Fe3Mn(11-20) surface (P-6m2, hexagonal), film 3.7 angstroms in thickness by PBEsol (remark: doubtful) -> surface energy σ 3.83 J m⁻²
NiH (Fm-3m), (001) surface, 9.2 Å film by MACE-MPA-0 (machine-learned potential) -> surface energy σ 2.55 J m⁻²
Ni2SSe(11-20) surface (P-6m2, hexagonal), film 7.0 angstroms in thickness by PBEsol -> surface energy σ 0.50 J m⁻²
CdMgS2(11-20) surface (P3m1, trigonal), film 4.1 angstroms in thickness by PBEsol -> surface energy σ 0.44 J m⁻²
wurtzite ZnSe (P63mc), (10-10) surface, 10.3 Å film by PBE+U (remark: doubtful: it includes the strain energy of another functional's geometry) -> surface energy σ 0.31 J m⁻²; vs expt.: ZnSe (F-43m): surface energy 0.6 J/m² ((110) face, fracture energy, fracture experiments)
La2Sb (I4/mmm), (100) surface, 6.9 Å film by PBEsol -> surface energy σ 0.93 J m⁻²
BaPtZnGa (R3m), (11-20) surface, 6.6 Å film by PET-MAD-S 1.6 (machine-learned potential) -> surface energy σ 0.82 J m⁻²
2H-gallium monoarsenide(10-10) surface, film 7.0 angstroms in thickness by LDA (remark: doubtful: it includes the strain energy of another functional's geometry) -> surface energy σ 0.69 J m⁻²; vs expt.: GaAs (F-43m): surface energy 0.87 J/m² ((110) face, fracture energy, fracture experiments)